Calculated properties

Formula & Space group & Case & Theory & Remark & Result \\
\hline
LuOF & R-3m & - & GGA-PBEsol & doubtful & hole effective mass (harmonic mean over directions) 1.469 mₑ \\
Al3Cu2NiIr2 & Cmm2, #35 & neutral N at an interstitial site, 32-atom supercell, referenced to the pure elements & BLYP & doubtful: it includes the strain energy of another functional's geometry & energy of formation 1.61 eV \\